DFT results

With r²SCAN, we obtain for F trapped at a vacancy of Mo in MoSi2 (space group I4/mmm) (F next to 1 Si) a shortest F-Si distance of 1.68 Å and a distance of F from the nearest ideal Mo site (a vacated one) of 1.19 Å.